DFT results

Formula, Space group, Theory, Result
K3PO4, Pnma, r²SCAN, conduction-band effective mass 0.57 m_e
La2Rh2Ag, P4/mbm, r²SCAN, ρ × λ (worst axis) 21.3 ×10⁻¹⁶ Ω m²
Pt3AuAs8, R-3, r²SCAN, calculated band-gap energy 0.00 eV
BaPd2Cu3, P6/mmm, r²SCAN, average net Bader charge per Ba atom 1.23 e; average net Bader charge per Pd atom -0.53 e; average net Bader charge per Cu atom -0.05 e
C10H10Cl6N2Os, Ibam, r2SCAN+rVV10, E above hull 161 meV/atom; cohesive energy per atom 4.64 eV atom⁻¹; density 2.62 g/cc; heat of formation with spin-orbit effects included -0.285 eV atom⁻¹
In(NH3)2F3, C2/m, r2SCAN+rVV10, average atomic basin volume of indium from Bader analysis 11.7 Å^3; average atomic basin volume of nitrogen from Bader analysis 15.4 Å^3; average atomic basin volume of hydrogen from Bader analysis 3.1 Å^3; average atomic basin volume of fluorine from Bader analysis 16.4 Å^3
C19H14Cl2O2, P-1, r2SCAN+rVV10 shifted to the HSE06 gap, static refractive index n(0) 1.79; high-frequency relative permittivity 3.20; n at 589 nm 1.83; birefringence in the long-wavelength limit 0.256; birefringence (λ = 589 nm) 0.285; νd 24
La2O2(SeO3), Pc, r²SCAN, non-SOC r2SCAN band gap 4.00 eV
Sr2Pt4CuGe3, P-4m2, r²SCAN, "real permittivity ε′ at 633 nm -6.4; optical dielectric constant (imaginary part, 633 nm) 11"
Ta2VRu, P4/mmm, r²SCAN, elastic modulus c11 407 GPa; elastic modulus c12 170 GPa; elastic modulus c13 155 GPa; elastic modulus c33 397 GPa; elastic modulus c44 103 GPa; elastic modulus c66 103 GPa
Ag3Mn3TiS8, R-3m, r²SCAN, n(S 3p) per atom summed over filled states 4.8; centroid of the occupied S 3p PDOS (EF = 0) -3.50 eV
ordered W0.5Mo0.5TeSe, P3m1, r2SCAN+rVV10, conduction-band effective mass 0.63 m_e
MgPd6P, R-3, r²SCAN, atomic volume 15.5 A^3/atom
Ba2Cu3O2Se2, I4/mmm, r²SCAN, orbital-resolved DOS at EF for Ba 5d (eV⁻¹ per Ba atom) 0.034; orbital-resolved DOS at EF for Cu 3d (eV⁻¹ per Cu atom) 0.34; orbital-resolved DOS at EF for O 2p (eV⁻¹ per O atom) 0.082; orbital-resolved DOS at EF for Se 4p (eV⁻¹ per Se atom) 0.42
C8H5Br2NO4, P21/c, r2SCAN+rVV10, n(N 2p) per atom summed over filled states 1.9; centroid of the occupied N 2p PDOS (E_VBM = 0) -7.93 eV; n(Br 4p) per atom summed over filled states 5.0; centroid of the occupied Br 4p PDOS (E_VBM = 0) -2.09 eV
Zn5In2Te8, I-4m2, r2SCAN+rVV10, average net Bader charge per Zn atom 0.58 e; average net Bader charge per In atom 0.82 e; average net Bader charge per Te atom -0.57 e